Calculated properties

With optB88-vdW//rev-vdW-DF2, we obtain for CH3CH(CH3)NCHCNC(CH3)CH3 adsorbed on Co/Si-terminated CoSi2(110) (remark: the same calculation in rev-vdW-DF2 missed its lab check) a formation energy (against CH4(g), NH3(g) and H2(g)) of 6.19 eV.
With rev-vdW-DF2, we obtain for Al(CH3)I on η2-CuAl(001) with mixed Al/Cu termination (cell axes ordered b < c < a) (remark: this method missed its lab check) a formation energy (against Al(s), CH4(g), HI(g) and H2(g)) of -1.55 eV.
Calculations on an O vacancy near the interface of Hf0.5Zr0.5O2/SiO2 on the Si(001) substrate (2.7 Å into the amorphous Hf0.5Zr0.5O2 from interface 2, the first interface of SiO2 with Hf0.5Zr0.5O2, at a site bonded to 1 Hf + 2 Zr, Fermi level at the VBM of Si, against O2 molecules) with HSE06 (remark: one site in one model; includes a wider rearrangement of the stack; not converged with the cell's size; a lower structure may be missing; not checked against measurements) yield a formation energy (charge +2) of 4.54 eV.
Calculations on interstitial H near the SiO2/Al0.25Ga0.75N interfaces on both polar faces (1.5 Å into the amorphous SiO2 from interface 1, the metal face, (0001), of Al0.25Ga0.75N against SiO2, bonded to 1 N at charge +1, bonded to 1 Al at charge -1, Fermi level at the VBM of Al0.25Ga0.75N, against H2 molecules) with HSE06 (remark: one site in one model; the H stays a proton, with its electrons on the stack's own atoms; not checked against measurements) yield a formation energy (charge 0) of 1.57 eV.
Calculations on CHOH(ads) on C6H6-precovered Mo(321) with a C6H6 areal density of 1.2 × 10^14 cm⁻² (periodic surface cell of 1.67 square nanometres) with r²SCAN+rVV10//rev-vdW-DF2 (remark: the same calculation in rev-vdW-DF2 missed its lab check on clean surfaces) yield a formation energy (against CH4(g), H2O(g) and H2(g)) of 1.04 eV.
Calculations on C on Si's site near the interface of SiO2 on 4H-SiC(11-20) (2.1 Å into the amorphous SiO2 from interface 2, at a site bonded to 4 O, Fermi level at the VBM of 4H-SiC, against graphite and Si) with HISS (remark: one site in one model; not checked against measurements) yield a formation energy (charge +1) of 6.34 eV and a formation energy (charge 0) of 7.58 eV.
Calculations on H_O (one H on an O site) in amorphous Al-Sn-Zn oxide with Al:Sn:Zn = 1:2:4 (averaged over sites, Fermi level at EC, chemical potentials from ½O2 and ½H2) with HSE06 (remark: a learned potential made the glass; not checked against measurements; some of its traps are shallow in r2SCAN, and may ionise in a larger cell; at some sites another trap is over 1 eV lower) yield a formation energy (charge -1) of 3.80 eV.
With HISS, we obtain for a Ga vacancy near the interface of Al2O3 on As-terminated In0.5Ga0.5As(001) (5.4 Å into the In0.5Ga0.5As from interface 2, the lower As-terminated (001) face of In0.5Ga0.5As against Al2O3, at a site bonded to 4 As, Fermi level at the VBM of In0.5Ga0.5As, against α-Ga) (remark: one site in one model; a hybrid's energy for a metal is a doubtful reference; not checked against measurements) a formation energy (charge -2) of 4.85 eV and a formation energy (charge -3) of 5.69 eV.
Calculations on CH2CH2OH adsorbed on Ir(111) precovered with 1.9 hfac per nm² (1.61 nm² cell, hfac: hexafluoroacetylacetonate) with r²SCAN+rVV10//rev-vdW-DF2 (remark: the same calculation in rev-vdW-DF2 missed its lab check on clean surfaces) yield a formation energy (against CH4(g), H2O(g) and H2(g)) of 0.82 eV.
Calculations on SiH2CH3 on Si-terminated Mo3Si(110) with 8.9 Cl atoms per nm² preadsorbed (periodic surface cell of 1.35 square nanometres) with r²SCAN+rVV10//rev-vdW-DF2 (remark: the same calculation in rev-vdW-DF2 missed its lab check on clean surfaces; the layer rearranges into a higher form than its reference, and a lower one may exist) yield a formation energy (against CH4(g), SiH4(g) and H2(g)) of 0.77 eV and a change in adsorption energy from the clean surface (positive if weaker) of 1.97 eV.
Calculations on CH3C(C)NH2/Pt(111) with r²SCAN+rVV10//rev-vdW-DF2 (remark: the same calculation in rev-vdW-DF2 missed its lab check) yield a formation energy (against CH4(g), NH3(g) and H2(g)) of 2.07 eV.
With r²SCAN+rVV10//rev-vdW-DF2, we obtain for CH3CH(CH3)O adsorbed on Si/Ti-terminated Ti5Si3(0001) (remark: the same calculation in rev-vdW-DF2 missed its lab check; run without spin, with rev-vdW-DF2's change with spin added; the program warned about an electronic state) a formation energy (against CH4(g), H2O(g) and H2(g)) of -0.61 eV.
Calculations on oxygen vacancy near the GeO2/Ge(001) interface (2.7 Å into a-GeO2 from interface 1, 2 Ge neighbors (EF = E_VBM of Ge, μ set by O2 molecules)) with r²SCAN (remark: one site in one model; includes a wider rearrangement of the stack; its rebonding leaves an atom further out short of a bond; not converged with the cell's size; not checked against measurements) yield a formation energy (charge -2) of 4.25 eV.
Calculations on amorphous indium zinc oxide (2:1 In:Zn) with one O replaced by Cl (O site, pre-substitution d(O–Zn) = 1.87 Å, d(O–In) = 2.04 Å, d(O–Zn) = 2.05 Å, EF at Ec, μ taken as ½E(Cl2) and ½E(O2)) with r²SCAN (remark: a learned potential made the glass; not checked against measurements; one site in one model; includes a lasting rearrangement of the glass) yield a formation energy (charge +1) of -0.17 eV.
With r²SCAN+rVV10//rev-vdW-DF2, we obtain for cyclo[CCCHCHCHCH]* on Rh(100) (remark: the same calculation in rev-vdW-DF2 missed its lab check) a formation energy (against CH4(g) and H2(g)) of 5.99 eV.
Calculations on H interstitial near the Si(001) interface with Si2N2O (1.0 Å inside the Si at interface 1, bonds to 1 Si in the +1 charge state and to 1 Si in the -1 charge state, Fermi level at Si VBM, against molecular H2) with r²SCAN (remark: one site in one model; not checked against measurements) yield a formation energy (charge 0) of 1.20 eV.
Calculations on interstitial H near the interface of SiO2 on GaN(1-100) (1.9 Å into the amorphous SiO2 from interface 2, bonded to 1 O at charge +1, bonded to 1 Si at charge -1, Fermi level at the VBM of GaN, against H2 molecules) with HSE06 (remark: one site in one model; its depth differs with its charge; not checked against measurements) yield a formation energy (charge -1) of 3.76 eV.
With r²SCAN, we obtain for H_i near the SiO2/Si0.75Ge0.25(110) interface, Si0.75Ge0.25 coherently strained to Si (0.2 Å into the Si0.75Ge0.25 from interface 1, bonded to 1 Si at charge +1, bonded to 1 Si at charge -1, Fermi level at the VBM of Si0.75Ge0.25, against H2 molecules) (remark: one site in one model; not checked against measurements) a formation energy (charge +1) of 0.68 eV.
Calculations on interstitial Zn near the interface of amorphous HfO2 on amorphous In3GaZn2O8 (7.0 Å into the amorphous In3GaZn2O8 from interface 2, bonded to 4 O at charge +2, Fermi level at the VBM of amorphous In3GaZn2O8, against hcp Zn) with HSE06 (remark: one site in one model; a hybrid's energy for a metal is a doubtful reference; not checked against measurements) yield a formation energy (charge +2) of -4.80 eV.
With rev-vdW-DF2, we obtain for SiHCl2 adsorbed on Si-terminated PtSi(011) (axes b < a < c) precovered with 3.8 CH2CHCH2 per nm² (periodic surface cell of 1.58 square nanometres) (remark: this method missed its lab check on clean surfaces) a formation energy (against HCl(g), SiH4(g) and H2(g)) of -2.32 eV and a change in adsorption energy from the clean surface (positive if weaker) of 0.31 eV.
With HSE06, we obtain for a vacant Si site near the boundary between Si4O5N2 and a Si(001) substrate (on the Si side, 7.7 Å from interface 1, site with 4 Si nearest neighbors, Fermi level at the Si valence band maximum, Si reservoir) (remark: one site in one model; a nearby site is lower; a lower state of another sort isn't counted; not checked against measurements) a formation energy (charge +1) of 3.86 eV.
Calculations on AlH(CH3)2Cl adsorbed on Al/Cu-terminated θ-CuAl2(101) with rev-vdW-DF2 (remark: this method missed its lab check; a bond is so stretched that an adsorbate may be little more than its pieces) yield a formation energy (against Al(s), CH4(g), HCl(g) and H2(g)) of -1.16 eV.
Calculations on O interstitial near the amorphous HfO2/amorphous InGaZnO4 interface (6.9 Å into the amorphous InGaZnO4 from interface 2, bonded to 1 In + 1 O + 1 Zn at charge 0, bonded to 1 Ga + 3 Zn at charge -2, Fermi level at the VBM of amorphous InGaZnO4, against O2 molecules) with HSE06 (remark: one site in one model; includes a wider rearrangement of the stack; not checked against measurements) yield a formation energy (charge -1) of 3.37 eV.
With HSE06, we obtain for interstitial Si near the interface of HfO2/SiO2 on Si(001) (0.4 Å into the amorphous SiO2 from interface 2, the first interface of SiO2 with HfO2, bonded to 3 O + 1 Si at charge +2, bonded to 3 O + 1 Si at charge 0, Fermi level at the VBM of Si, against Si) (remark: one site in one model; includes a wider rearrangement of the stack; not converged with the cell's size; not checked against measurements) a formation energy (charge +2) of -0.29 eV.
Calculations on an O monovacancy close to the am-SiO2/beta-Ga2O3(-201) heterointerface (5.8 Å into the amorphous SiO2 from interface 2, at a site bonded to 2 Si, Fermi level at the VBM of β-Ga2O3, against O2 molecules) with HISS (remark: one site in one model; not checked against measurements) yield a formation energy (charge 0) of 6.45 eV.
With rev-vdW-DF2, we obtain for C2H5 adsorbed on Ru(0001) precovered with 2.5 acac per nm² (1.59 nm² cell, acac: acetylacetonate) (remark: this method missed its lab check on clean surfaces) a formation energy (against CH4(g) and H2(g)) of 1.13 eV.
With HSE06, we obtain for interstitial O in amorphous Ga-Zn oxide (Ga:Zn = 5:1) (at a site where it rests at charge 0 as a peroxide ion, with O bonded to Ga at 1.98 Å, Zn at 2.02 Å, and O bonded to Ga at 1.89 Å, Zn at 2.06 Å, Fermi level at the conduction band minimum, against ½O2) (remark: a learned potential made the glass; not checked against measurements, and a related check on crystals missed; a single hole may be bound too weakly; one site in one model) a formation energy (charge -1) of -0.24 eV.
Calculations on interstitial O in amorphous In-Ga-Zn oxide (In:Ga:Zn = 2:1:2) (at a site where it rests at charge 0 as a peroxide ion, with O bonded to Ga at 1.97 Å, In at 2.24 Å, and O bonded to Zn at 1.98 Å, Zn at 2.00 Å, Zn at 2.43 Å, Fermi level at the conduction band minimum, against ½O2) with DD-PBE0 (remark: a learned potential made the glass; not checked against measurements, and a related check on crystals missed; one site in one model; includes a lasting rearrangement of the glass) yield a formation energy (charge 0) of 0.79 eV.
With HSE06, we obtain for interstitial H near the pseudomorphic In0.5Ga0.5As/InP(001) interface (8.9 Å into the In0.5Ga0.5As from interface 1, bonded to 1 As at charge +1, bonded to 1 Ga at charge -1, Fermi level at the VBM of In0.5Ga0.5As, against H2 molecules) (remark: one site in one model; not checked against measurements) a formation energy (charge +1) of 0.61 eV, a formation energy (charge 0) of 1.70 eV and a formation energy (charge -1) of 2.12 eV.
With optB88-vdW//rev-vdW-DF2, we obtain for NiCl on the Al-precovered (12.8 atoms nm⁻²), Al/Ni-terminated NiAl(110) surface (periodic surface cell of 0.94 square nanometres) (remark: the same calculation in rev-vdW-DF2 missed its lab check on clean surfaces) a formation energy (against Ni(s), HCl(g) and H2(g)) of -1.67 eV and a change in adsorption energy from the clean surface (positive if weaker) of -1.09 eV.
With r²SCAN, we obtain for interstitial O near the orthorhombic Hf0.5Zr0.5O2(100)/amorphous Al2O3 interface (0.6 Å into the orthorhombic Hf0.5Zr0.5O2 from interface 1, bonded to 1 Hf + 1 O + 1 Zr at charge 0, bonded to 2 Al + 1 Hf + 1 Zr at charge -2, Fermi level at the VBM of orthorhombic Hf0.5Zr0.5O2, against O2 molecules) (remark: one site in one model; not checked against measurements) a formation energy (charge 0) of 1.08 eV.
Calculations on OH on Ru/Si-terminated CsCl-type RuSi(110) precovered with 13.4 O atoms per square nanometre (periodic surface cell of 0.97 square nanometres) with rev-vdW-DF2 (remark: this method missed its lab check on clean surfaces; the surface itself rearranges; the layer rearranges into a lower form than its reference; may include a further rebuilding of the surface) yield a formation energy (against H2O(g) and H2(g)) of -0.78 eV and a change in adsorption energy from the clean surface (positive if weaker) of -0.37 eV.